First-principles data

[r²SCAN] La2Ni2O7 [Fd-3m, #227]: volume = 12 Å³ per atom
[evGW@r2SCAN] Ba3Ga3Si2SbO14 [P321, #150]: calculated smallest direct gap = 6.808 eV, median energy of the optical transitions = 14.09 eV